Task: estimate the r²SCAN+rVV10 result for Cs3In2Br9 (space group P63/mmc, no. 194).
Answer: vibrational free energy (50 K) 14 meV/atom, vibrational free energy (100 K) 4 meV/atom, vibrational free energy (200 K) -31 meV/atom, vibrational free energy (298 K) -78 meV/atom, vibrational free energy (600 K) -266 meV/atom and vibrational free energy (1000 K) -575 meV/atom